Computed values

| crystal | symmetry | functional | remark | formation energy [eV per atom] |
|---|---|---|---|---|
| TaPt3Ni | C2/c | HSE06 hybrid DFT | doubtful: it includes the strain energy of another functional's geometry | -0.61 |
| Sc2InGa4AlAs8 | Pm, no. 6 | DFT-LDA | doubtful: it includes the strain energy of another functional's geometry | -0.38 |
| Bi4S2SeTe3 | Imm2 | r2SCAN meta-GGA | - | -0.05 |
| MgPt5Ag2 | I4/mmm, no. 139 | r2SCAN meta-GGA | - | -0.30 |
| Rh8Cu | I4/mmm, no. 139 | GGA-PBEsol | - | 0.06 |
| PtPd3Se8 | C2/m, no. 12 | DFT-LDA | doubtful: it includes the strain energy of another functional's geometry | -0.36 |
| V2WSi3Ge3 | C2, no. 5 | HSE06 hybrid DFT | - | -0.25 |
| ZrSn3S7Se | Pm, no. 6 | MACE-MPA-0+D3(BJ) (machine-learned potential) | - | -0.77 |
| La2RhSn4 | Amm2, no. 38 | SevenNet-0 (machine-learned potential) | - | -0.78 |
| Mn3Al10 | P63/mmc | AM05 | doubtful: it includes the strain energy of another functional's geometry | -0.23 |
| La18Ir3Co2Ni | P-1, no. 2 | GGA-PBEsol | - | -0.19 |
| BaSrPt2Pb6 | Amm2, no. 38 | SCAN | doubtful: it includes the strain energy of another functional's geometry | -0.57 |